According to r2SCAN, tetragonal Ca4Ag4Al (I4/mmm, no. 139) has a density of 4.34 g/cm³, a formation energy ΔEcp relative to the most competing phases of 35 meV per atom, a cohesive energy of 2.89 eV per atom and a density of states at the Fermi level of 0.62 per eV per atom.
According to PBE, tetragonal Fe2TcSi (I4/mmm, no. 139) has a density of 8.23 g/cm³, a formation energy ΔEcp relative to the most competing phases of 175 meV per atom, a cohesive energy of 5.45 eV per atom and a density of states at the Fermi level of 1.09 per eV per atom.
According to r2SCAN+U, orthorhombic MgNiPt2O6 (Cmmm, no. 65) has a density of 8.93 g/cm³ and a formation energy ΔEcp relative to the most competing phases of 12 meV per atom.
According to r2SCAN, Sr2ScPaO6 (P21/c) has a density of 6.24 g/cm³ and a cohesive energy of 6.75 eV per atom.
At the r2SCAN+U level, Co3F8 (P2) shows a density of 4.06 g/cm³ and a formation energy ΔEcp relative to the most competing phases of 45 meV per atom.
At the r2SCAN+rVV10 level, monoclinic K2OsI6 (P21/c, no. 14) shows a density of 5.10 g/cm³, a formation energy ΔEcp relative to the most competing phases of 66 meV per atom and a cohesive energy of 2.83 eV per atom.
According to PBE, orthorhombic RbLi4F5 (Amm2, no. 38) has a density of 2.83 g/cm³, a formation energy ΔEcp relative to the most competing phases of 25 meV per atom and a cohesive energy of 4.17 eV per atom.
At the r2SCAN level, L12 Pd3Sn shows a density of 11.35 g/cm³, a cohesive energy of 4.39 eV per atom and a density of states at the Fermi level of 0.207 per eV per atom.
At the r2SCAN level, Sr7Fe2O10 (R-3m) shows a density of 4.90 g/cm³, a formation energy ΔEcp relative to the most competing phases of 98 meV per atom and a cohesive energy of 5.26 eV per atom.
At the r2SCAN level, SrPd2As2 (I4/mmm) shows a density of 7.52 g/cm³, a cohesive energy of 3.99 eV per atom and a density of states at the Fermi level of 0.368 per eV per atom.
According to r2SCAN, orthorhombic ZrCoGaAl4 (Pmm2, no. 25) has a density of 4.90 g/cm³, a formation energy ΔEcp relative to the most competing phases of 21 meV per atom, a cohesive energy of 4.43 eV per atom and a density of states at the Fermi level of 0.30 per eV per atom.
At the r2SCAN level, orthorhombic NaLiMg2F6 (Immm, no. 71) shows a density of 3.01 g/cm³, a formation energy ΔEcp relative to the most competing phases of 33 meV per atom and a cohesive energy of 4.64 eV per atom.
According to PBE, monoclinic CdP4 (P21/c, no. 14) has a density of 3.72 g/cm³ and a cohesive energy of 3.03 eV per atom. When it is measured, the density is 3.9 g/cm³ (monoclinic).
At the r2SCAN+rVV10 level, fluorite EuF2 shows a density of 6.55 g/cm³, a cohesive energy of 5.52 eV per atom and a density of states at the Fermi level of 0.064 per eV per atom. In the lab, EuF2 (Fm-3m) shows a density of 6.5 g/cm³ (cubic).
According to r2SCAN+rVV10, hexagonal BaBe2O3 (P63/mmc, no. 194) has a density of 4.29 g/cm³ and a cohesive energy of 5.97 eV per atom.
According to r2SCAN+rVV10, trigonal RuTe2 (P-3m1, no. 164) has a density of 8.25 g/cm³, a formation energy ΔEcp relative to the most competing phases of 284 meV per atom, a cohesive energy of 4.03 eV per atom and a density of states at the Fermi level of 0.77 per eV per atom. In the lab, RuTe2 (pyrite, Pa-3) shows a density of 9.066 g/cm³.
According to PBEsol, tetragonal CoSe (I4/m, no. 87) has a density of 7.43 g/cm³ and a density of states at the Fermi level of 0.80 per eV per atom. Experimentally, CoSe (hexagonal, P63/mmc) has a density of 7.65 g/cm³ (298 K).
According to PBE, orthorhombic TiO2 (Pnma, no. 62) has a density of 2.60 g/cm³, a formation energy ΔEcp relative to the most competing phases of 12 meV per atom and a cohesive energy of 6.89 eV per atom. When TiO2 (rutile, P42/mnm) is measured, the density is 4.2 g/cm³ (293 K) and the cohesive energy is 6.6 eV per atom.
At the r2SCAN level, monoclinic PtIrO4 (P2/m, no. 10) shows a density of 11.65 g/cm³, a formation energy ΔEcp relative to the most competing phases of 24 meV per atom, a cohesive energy of 4.79 eV per atom and a density of states at the Fermi level of 0.25 per eV per atom.
At the PBE level, tetragonal K3CrO8 (I-42m, no. 121) shows a density of 2.73 g/cm³, a formation energy ΔEcp relative to the most competing phases of 254 meV per atom and a cohesive energy of 3.80 eV per atom. In the lab, it shows a density of 2.89 g/cm³ (tetragonal).
According to optB86b-vdW, monoclinic Ho(OH)2Cl (P21/m, no. 11) has a density of 5.59 g/cm³ and a formation energy ΔEcp relative to the most competing phases of -55 meV per atom.
At the r2SCAN level, tetragonal Zn3MnS4 (I-42m, no. 121) shows a density of 3.91 g/cm³, a formation energy ΔEcp relative to the most competing phases of 15 meV per atom and a cohesive energy of 3.43 eV per atom.
At the r2SCAN level, tetragonal Ta2W3Os4 (I4/mmm, no. 139) shows a density of 19.74 g/cm³, a cohesive energy of 7.97 eV per atom and a density of states at the Fermi level of 0.74 per eV per atom.
At the PBE level, hexagonal Dy5Tl3 (P63/mcm, no. 193) shows a density of 10.09 g/cm³, a formation energy ΔEcp relative to the most competing phases of 13 meV per atom and a density of states at the Fermi level of 1.30 per eV per atom.
According to r2SCAN+rVV10, monoclinic NiZrS2 (C2/m, no. 12) has a density of 5.25 g/cm³, a cohesive energy of 5.61 eV per atom and a density of states at the Fermi level of 0.06 per eV per atom.
At the r2SCAN level, trigonal Cr2V3Se6 (P-31m, no. 162) shows a density of 5.75 g/cm³ and a cohesive energy of 4.24 eV per atom.
At the r2SCAN+U+rVV10 level, MnSiO3 (P21/c) shows a density of 3.85 g/cm³ and a formation energy ΔEcp relative to the most competing phases of -5 meV per atom. When it is measured, the density is 3.819 g/cm³ (primitive clinopyroxene).
At the r2SCAN level, tetragonal CaEu2Cl2F4 (I4/mmm, no. 139) shows a density of 5.22 g/cm³, a formation energy ΔEcp relative to the most competing phases of 9 meV per atom and a cohesive energy of 5.14 eV per atom.
At the r2SCAN level, rhombohedral UZrC2 (R-3m, no. 166) shows a density of 10.39 g/cm³ and a cohesive energy of 7.22 eV per atom.
At the PBE level, tetragonal BaAuF (P4/nmm, no. 129) shows a density of 7.75 g/cm³ and a cohesive energy of 4.24 eV per atom.
According to PBE, Ag2TeS (Pca21) has a density of 6.43 g/cm³, a formation energy ΔEcp relative to the most competing phases of 39 meV per atom and a cohesive energy of 2.65 eV per atom.
At the r2SCAN level, tetragonal Mn5PtSn2 (P4/mmm, no. 123) shows a density of 8.80 g/cm³, a formation energy ΔEcp relative to the most competing phases of 20 meV per atom, a cohesive energy of 3.78 eV per atom and a density of states at the Fermi level of 0.36 per eV per atom.